Computed values

According to revTPSS, MgVO3 (Cmcm, orthorhombic) (+1.6% biaxial (100) strain at constant perpendicular cell length) has a magnetization M of 0.2 μ_B/atom.

At the r2SCAN meta-GGA level, Fe6ZnGe (P4/mmm, tetragonal) ((001) biaxial strain, ε = +0.8%) shows a magnetization M of 1.8 μ_B/atom.

According to r2SCAN meta-GGA, MoFe2Al (Fm-3m, cubic) (remark: not the ground state; doubtful) has a magnetization M of 0.8 μ_B/atom.

According to HSE06 hybrid DFT, Co2NiAl (P4/mmm, tetragonal) (at 12 GPa) has a magnetization M of 0.8 μ_B/atom.